Simulation summary

1. low-density amorphous structure of InGaZnO4 at 4.75 grams per cubic centimetre, H atom (neighbours Ga at 1.62 Å (which has 3 O), In at 2.19 Å (3 O); nearest O at 2.70 and 2.83 Å) at an O vacancy holding one H (charge 0; as H on metal; the missing O was bonded to 1 In, 1 Ga and 1 Zn; nearest metals In at 1.8 Å, Zn at 2.0 Å, Ga at 2.3 Å, In at 3.7 Å and Zn at 4.1 Å): HSE06 on r²SCAN geometries (remark: not checked against measurements; a learned potential made the glass; this form is never the stable one in HSE06) ¹H isotropic hyperfine parameter a 103 MHz, ¹H A-tensor principal value (smallest by absolute value) 92.0 MHz, ¹H A-tensor principal value (middle by absolute value) 93.0 MHz, largest-magnitude principal value of the ¹H hyperfine tensor 124 MHz